compound & space group & method & result \\
\hline
monoclinic O6 Th1 Ti2 & #12 & r2SCAN meta-GGA & closest Ti–O contact distance 1.85 Å; closest Th–O contact distance 2.32 Å \\
rhombohedral Al1 Au4 Mg1 Zn2 & #166 & r2SCAN meta-GGA & closest Au–Al contact distance 2.64 Å; closest Au–Zn contact distance 2.69 Å; closest Mg–Au contact distance 2.80 Å \\